Simulation summary

At the r2SCAN level, Mg4TiSiO8 (space group P3m1) (remark: doubtful) shows an effective mass of electrons of 8.23 m0. According to PBE, rhombohedral bismuth iron oxide (remark: doubtful) has an effective mass of electrons of 8.10 m0. At the rev-vdW-DF2 level, monoclinic In3Ga2AlN6 (space group Cm) shows a volume of 14 Å^3/atom. According to GFN1-xTB (tight binding), cubic AlB3P4 (space group P-43m) (+4.5% uniaxial strain along [111], other dimensions held) has a strain energy of 20.08 meV atom⁻¹ and a longitudinal stress in uniaxial tension (+) or compression (−) of 9.451 GPa. According to SevenNet-0 (machine-learned potential), KLaZr2O6 (space group Pmm2) has a formation energy per atom of -3.2 eV/atom. According to PBE, InBNP (space group P3m1) (on the lattice of GaBNP) has a C33 of 586.3 GPa, a C44 of 4.60 GPa and a VRH Poisson's ratio of 0.413. At the optB88-vdW level, tetragonal CoW2Ge3Si3 (space group I4mm) shows a formation energy per atom of 0.1 eV/atom. At the r2SCAN level, rhombohedral copper indium disulfide (space group R3m) (remark: doubtful: it includes the strain energy of another functional's geometry) shows a ΔE relative to I-42d of 69.98 meV atom⁻¹. At the PBEsol level, HfSiC2 (space group P3m1) (remark: doubtful) shows an effective mass of electrons of 0.60 m0. According to PBEsol, Ti3Mo3Co7 (space group R3m) has a volume of 12 Å^3/atom. According to PBEsol, orthorhombic Sn3SSe2 (space group Cmmm) has a ΔE vs. I4/mmm order of 1.597 meV atom⁻¹. At the r2SCAN level, SnGeSi (space group Pmm2) (+1.5% uniaxial strain along [001], other dimensions held) shows a mean NN distance of 2.524 Å, a shortest Si nearest-neighbour distance of 2.437 Å and a longest Si–neighbour distance in the first coordination sphere of 2.600 Å. According to r2SCANh, trigonal TiSiC2 (space group P3m1) has a theoretical E_gap of 1.9 eV. According to PBEsol, an isolated sheet of indium(II) sulfide has a theoretical E_gap of 1.9 eV. At the PET-OMAD-S+D3(BJ) (machine-learned potential) level, monoclinic Y2Sc2AlInN6 (space group P2/m) (-1.5% biaxial strain in the (001) plane) shows a strain energy of 7.267 meV atom⁻¹ and a mean biaxial stress (tension positive) of -6.725 GPa. At the PBEsol level, orthorhombic AgZr2 (space group Cmmm) shows a theoretical E_gap of 0.0 eV. At the PBEsol level, TaGe (space group F-43m) shows a volume of 25 Å^3/atom. According to r2SCAN0, MgLa2TiO6 (space group R-3) has a theoretical E_gap of 5.9 eV. According to PBE, gallium monoarsenide (+0.75% biaxial strain in the (001) plane) has a strain energy of 0.854 meV atom⁻¹ and a mean biaxial stress (tension positive) of 0.771 GPa. At the PBE+U level, monoclinic Mn2CoNb2O8 (space group C2/c) shows a net spin moment of 0.0 μ_B/atom. According to SevenNet-l3i5 (machine-learned potential), monoclinic Ni3Al4 (space group C2/m) (+1% uniaxial strain along [010]) has a volume of 14 Å^3/atom. At the PET-OMat-S (machine-learned potential) level, trigonal GaB2Al3Sb6 (space group P31m) shows a formation energy per atom of 0.1 eV/atom. Experimentally, TiO2 (TiO2(B)) has a band gap of 3.0 eV (n-type). At the GLLB-SC level, trigonal titanium(IV) oxide (space group P3_221) (-1.6% uniaxial strain along [1-100]) shows a theoretical E_gap of 5.8 eV. At the LDA level, orthorhombic Cu5NiSn2 (space group Pmm2) (+1.2% uniaxial strain along [001]) (remark: doubtful) shows a strain energy of 0.411 meV atom⁻¹.